Calculated properties

- HfSn₄S₄Se₆ (#156), +2% isotropic strain within the (0001) plane: optPBE-vdW strong-absorption onset (α = 10 μm⁻¹) 1.583 eV, reflectance at 589 nm 35.10 %, optical constant n at 589 nm 3.621, absorption index k at 589 nm 0.982, optical constant n at 193 nm 1.260, absorption index k at 193 nm 2.296
- La₂Nb₂C₃ (#12): PET-OMat-S (machine-learned potential) (remark: without LO-TO splitting) highest Γ-point phonon frequency 569 cm⁻¹
- AgSn₂Sb (#166): MS0 electronic density of states near the Fermi level (within about 0.4 eV) 0.452 states/eV per atom
- ZrPt₃Se₅Te₃ (#156): MS-PBEl electronic density of states near the Fermi level (within about 0.4 eV) 0.293 states/eV per atom